Simulation summary

When CsBi2 [Fd-3m, #227] is calculated with PBEsol+D3(BJ) (remark: doubtful: the k-mesh, or the interpolation on it, may be too coarse), the density of states within about 0.2 eV of the Fermi level is 0.705 states/eV per atom. We ran DFT-LDA on MnP-type nickel monosilicide (uniaxial [001] strain of +2.4%) and found that its density of states within about 0.2 eV of the Fermi level is 0.282 states/eV per atom, its energy relative to the unstrained cell is 2.471 meV/atom and its uniaxial stress, positive in tension is 2.981 GPa. When Na2TeO [P-6m2] (at 5 GPa) is calculated with GGA-PBE, the density of states within about 0.2 eV of the Fermi level is 0.255 states/eV per atom. When FeTaSe4 [P-6m2, #187] (constrained to the FeTaS4 lattice) is calculated with DFT-LDA, the density of states within about 0.2 eV of the Fermi level is 0.702 states/eV per atom, the spin polarisation near the Fermi level is -8.07 % and the largest spin moment on one atom is 1.419 μB. When LaBiRu2O6 [R3, #146] is calculated with BLYP, the density of states within about 0.2 eV of the Fermi level is 0.627 states/eV per atom, the spin polarisation near the Fermi level is -68.75 % and the largest spin moment on one atom is 0.643 μB. When MgSnH3 [Cmcm, #63] (at 6 GPa) is calculated with GGA-PBE, the density of states within about 0.2 eV of the Fermi level is 0.162 states/eV per atom. When a 2D sheet of chromium antimony trisulfide (CrSbS3) (both in-plane lattice constants changed by -1.2%) is calculated with DFT-LDA, the density of states within about 0.2 eV of the Fermi level is 0.459 states/eV per atom, the spin polarisation near the Fermi level is 57.87 % and the largest spin moment on one atom is 2.389 μB. When Ti3Co3Ge2Si [P-6, #174] (+0.75% isotropic strain within the (10-10) plane) is calculated with GGA-PBEsol, the density of states within about 0.2 eV of the Fermi level is 0.761 states/eV per atom, the energy relative to the unstrained cell is 1.113 meV/atom and the mean in-plane stress, positive in tension is 2.423 GPa. We ran PBE+D3(BJ) on TaS2 [R-3m] and found that its density of states within about 0.2 eV of the Fermi level is 0.471 states/eV per atom and its mean Fermi velocity is 5.488 10⁵ m/s. When HfZr2CN2 [P3m1, #156] (-2% isotropic strain within the (11-20) plane) is calculated with PBE+rVV10L, the density of states within about 0.2 eV of the Fermi level is 0.283 states/eV per atom. We ran WC on OsAgS3 [R3c, #161] (+2% isotropic strain within the (0001) plane) and found that its density of states within about 0.2 eV of the Fermi level is 0.695 states/eV per atom, its energy relative to the unstrained cell is 4.786 meV/atom and its mean in-plane stress, positive in tension is 2.285 GPa. When HfMoS4 [P-6m2] (-1.5% biaxial strain in the (0001) plane) is calculated with PBE+D3(BJ) (remark: doubtful), the density of states within about 0.2 eV of the Fermi level is 0.126 states/eV per atom. When TiRh [Pm-3m] (on the lattice of MnRh) is calculated with GGA-PBE, the density of states within about 0.2 eV of the Fermi level is 1.272 states/eV per atom and the mean Fermi velocity is 3.720 10⁵ m/s. We ran WC on Ti2IrCu [P4/mmm, #123] and found that its density of states within about 0.2 eV of the Fermi level is 0.896 states/eV per atom and its mean Fermi velocity is 2.137 10⁵ m/s. We ran r2SCAN meta-GGA on PtNi3GeSi3 [Pm, #6] (+3% [100] uniaxial strain, lateral dimensions fixed) and found that its density of states within about 0.2 eV of the Fermi level is 0.275 states/eV per atom. When purple plague (gold dialuminide) [Fm-3m, #225] (+1.6% [001] uniaxial strain, lateral dimensions fixed) is calculated with GGA-PBEsol, the density of states within about 0.2 eV of the Fermi level is 0.303 states/eV per atom, the mean Fermi velocity is 10.99 10⁵ m/s, the energy relative to the unstrained cell is 2.099 meV/atom and the uniaxial stress, positive in tension is 2.231 GPa. We ran GGA-PBE on Ba2ScVN4 [P4mm] (-3.6% biaxial strain in the (100) plane, other dimensions held) and found that its density of states within about 0.2 eV of the Fermi level is 0.163 states/eV per atom, its energy relative to the unstrained cell is 29.74 meV/atom and its mean in-plane stress, positive in tension is -8.516 GPa. We ran GGA-PBE on Pd3Ni3Mn2N2 [P4mm] (-1.6% uniaxial strain along [001]) and found that its density of states within about 0.2 eV of the Fermi level is 0.656 states/eV per atom, its spin polarisation near the Fermi level is -43.53 %, its largest spin moment on one atom is 4.160 μB, its energy relative to the unstrained cell is 2.163 meV/atom and its uniaxial stress, positive in tension is -3.196 GPa. We ran r2SCAN meta-GGA on ZrHfCN [Cm, #8] and found that its density of states within about 0.2 eV of the Fermi level is 0.225 states/eV per atom. We ran GGA-PBEsol on NbMoN2 [P-6m2, #187] and found that its density of states within about 0.2 eV of the Fermi level is 0.456 states/eV per atom and its mean Fermi velocity is 4.785 10⁵ m/s. We ran r2SCAN meta-GGA on Cd2NF [R-3m, #166] (+1.5% [0001] uniaxial strain, lateral dimensions fixed) and found that its density of states within about 0.2 eV of the Fermi level is 0.125 states/eV per atom. We ran GGA-PBEsol on cadmium tin nitride (CdSnN2) [P3m1, #156] and found that its density of states within about 0.2 eV of the Fermi level is 0.187 states/eV per atom and its mean Fermi velocity is 1.801 10⁵ m/s. When a 2D sheet of NbWS3Se is calculated with GGA-PBE, the density of states within about 0.2 eV of the Fermi level is 0.440 states/eV per atom. When monoclinic CoGe [C2/m] (-2.4% biaxial strain in the (001) plane, other dimensions held) is calculated with GGA-PBEsol, the density of states within about 0.2 eV of the Fermi level is 0.517 states/eV per atom and the mean in-plane stress, positive in tension is -11.05 GPa. We ran r2SCAN meta-GGA on BaCu2PAs [I4mm, #107] and found that its density of states within about 0.2 eV of the Fermi level is 0.453 states/eV per atom. We ran revTPSS on ditantalum boride (Ta2B) [I4/mcm, #140] (constrained to the Mo2B lattice) and found that its density of states within about 0.2 eV of the Fermi level is 0.433 states/eV per atom. When rocksalt tantalum(IV) carbide is calculated with PW91, the density of states within about 0.2 eV of the Fermi level is 0.319 states/eV per atom and the mean Fermi velocity is 9.507 10⁵ m/s. We ran AM05 on NbCrAlC [P-6m2, #187] and found that its density of states within about 0.2 eV of the Fermi level is 0.669 states/eV per atom. We ran PW91 on AuSn8Sb [C222, #21] (at 8 GPa) and found that its density of states within about 0.2 eV of the Fermi level is 0.485 states/eV per atom. When NaLaPb2O6 [Amm2, #38] is calculated with GGA-PBE (remark: doubtful), the density of states within about 0.2 eV of the Fermi level is 0.038 states/eV per atom. When nickel disilicide (NiSi2) [I4/mcm, #140] (+0.8% isotropic strain within the (001) plane) is calculated with r2SCAN meta-GGA, the density of states within about 0.2 eV of the Fermi level is 0.261 states/eV per atom, the energy relative to the unstrained cell is 1.908 meV/atom and the mean in-plane stress, positive in tension is 3.068 GPa. We ran DFT-LDA on CuZr [Pm-3m, #221] and found that its density of states within about 0.2 eV of the Fermi level is 1.325 states/eV per atom and its mean Fermi velocity is 3.140 10⁵ m/s.